First-principles data

With rev-vdW-DF2, we obtain for an AbbA-BccB-CaaC-AccA-stacked 4-layer GaS (bottom-up stacking notation, uppercase anions) (remark: not checked against measurements) a V_2 − V_1 (mean electrostatic potential at each layer's atoms, layers numbered from the bottom) of -9.1 mV, a V_3 − V_2 (mean electrostatic potential at each layer's atoms, layers numbered from the bottom) of -16.1 mV and a V_4 − V_3 (mean electrostatic potential at each layer's atoms, layers numbered from the bottom) of -7.0 mV.